Computed values

compound	symmetry	system	experimental value	functional	result
monoclinic Ga1 I4 Y1	C2/m	2D sheet, 2 layers thick	-	TASK	computed Eg^dir 2.283 eV
monoclinic Al1 In1 S3	C2/m	2D sheet, 1-layer	-	r2SCAN+D3(BJ)	computed Eg^dir 2.303 eV
orthorhombic Ba1 Se2 Zn1	Pnma	-	-	HSE06	computed Eg^dir 2.922 eV
monoclinic Al3 As2 In2 P3 (010) surface	Cm	8.1-Å-thick slab	-	HSE06	computed Eg^dir 2.149 eV
cotunnite PbCl₂ (001) surface	Pnma	5.0-Å-thick slab	bulk PbCl2 (orthorhombic, Pnma): band gap 4.88 eV (298 K)	LDA	computed Eg^dir 2.471 eV
monoclinic As1 Ga2 In2 P3 (010) surface	Cm	6.0-Å-thick slab	-	r²SCAN	computed Eg^dir 1.343 eV
orthorhombic As1 P1 Sr2 Zn1	Cmc2₁	-	-	HISS	computed Eg^dir 1.624 eV; directional harmonic mean hole mass ⟨1/mh*⟩⁻¹ 0.367 m0
Cs2SeF4Cl2	I4/m	(101) surface, 17.4 Å film	-	r²SCAN	computed Eg^dir 3.194 eV
CsRbAuCl	R3m	(11-20) surface, 12.0 Å film	-	HSE06	computed Eg^dir 3.134 eV
SrHN	Cmcm	(001) surface, 13.6 Å film	-	GGA-PBEsol	computed Eg^dir 1.483 eV
orthorhombic Mg1 Se2 Zn1 (100) surface	Pmn2₁	8.2-Å-thick slab	-	HSE06	computed Eg^dir 3.326 eV
tetragonal Ba1 Na2 Se4 Si1 (100) surface	I4̄2m	3.7-Å-thick slab	-	HSE06	computed Eg^dir 2.683 eV